HoRhSb (space group Pnma, No. 62) | DFT-r2SCAN | density: 10.34 g/cm³ | energy above competing phases: -55 meV/atom | states at Fermi level: 0.44 per eV per atom
Sc<sub>2</sub>ZrTi<sub>2</sub>N<sub>6</sub> (space group Cmcm, No. 63) | DFT-r2SCAN | density: 5.06 g/cm³ | energy above competing phases: 46 meV/atom | cohesive energy: 6.57 eV/atom
LuAlO<sub>3</sub> (space group P6<sub>3</sub>cm, No. 185) | DFT-r2SCAN | density: 7.43 g/cm³ | energy above competing phases: 62 meV/atom | cohesive energy: 6.84 eV/atom [experimental value: LuAlO3 (perovskite, Pnma): density = 8.34 g/cm³ (single crystal)]
In<sub>2</sub>SeS<sub>2</sub> (space group Cc, No. 9) | DFT-r2SCAN | density: 4.51 g/cm³ | energy above competing phases: 25 meV/atom | cohesive energy: 3.36 eV/atom
LaMgNi<sub>8</sub>B<sub>2</sub> (space group P6/mmm, No. 191) | DFT-r2SCAN | density: 7.50 g/cm³ | energy above competing phases: -13 meV/atom | cohesive energy: 4.94 eV/atom | states at Fermi level: 0.27 per eV per atom
kesterite Cu<sub>2</sub>ZnSnSe<sub>4</sub> | DFT-r2SCAN | density: 5.64 g/cm³ | energy above competing phases: 6 meV/atom | cohesive energy: 3.30 eV/atom [experimental value: density = 5.67 g/cm³]
V<sub>5</sub>Si<sub>4</sub> (space group P4<sub>1</sub>2<sub>1</sub>2, No. 92) | DFT-r2SCAN | density: 5.13 g/cm³ | energy above competing phases: 77 meV/atom | cohesive energy: 5.18 eV/atom | states at Fermi level: 0.72 per eV per atom
RhIr<sub>4</sub> (space group I4/m, No. 87) | r2SCAN+rVV10 | density: 20.73 g/cm³ | energy above competing phases: 0 meV/atom | cohesive energy: 7.26 eV/atom | states at Fermi level: 0.97 per eV per atom
Yb<sub>2</sub>Au<sub>3</sub>Sn<sub>2</sub> (space group R-3m, No. 166) | r2SCAN+rVV10 | density: 12.75 g/cm³ | energy above competing phases: -12 meV/atom | cohesive energy: 4.03 eV/atom | states at Fermi level: 0.60 per eV per atom
chalcopyrite CdGeAs<sub>2</sub> (space group I-42d, No. 122) | r2SCAN+rVV10 | density: 5.58 g/cm³ | energy above competing phases: -15 meV/atom | cohesive energy: 3.01 eV/atom [experimental value: density = 5.6 g/cm³ (chalcopyrite, pycnometric)]
Fe2Pt3Al (space group Cmmm) | DFT-r2SCAN | density: 14.26 g/cm³ | energy above competing phases: 15 meV/atom | cohesive energy: 5.58 eV/atom | states at Fermi level: 0.41 per eV per atom
GeAs<sub>4</sub>Te<sub>7</sub> (space group P-3m1, No. 164) | r2SCAN+rVV10 | density: 6.30 g/cm³ | energy above competing phases: 21 meV/atom | cohesive energy: 2.82 eV/atom